{"compound": "NaBr·2H2O", "space_group": "P2_1/c", "system": "Gd_Na", "method": "DD-RSH-CAM", "remark": "further charges may be stable; 4f levels left out", "charge-state transition level (2+/+) referenced to the VBM [eV]": 5.63, "charge-state transition level (2+/+) under the CBM [eV]": 2.58, "charge-state transition level (+/0) referenced to the VBM [eV]": 7.35, "charge-state transition level (+/0) under the CBM [eV]": 0.86}
{"compound": "K2SnBr6 (1 0 1)", "space_group": "P4/mnc", "system": "outermost layer Br, subsurface KBr", "method": "r²SCAN+rVV10", "directionally averaged tensile surface stress [N/m]": 0.0}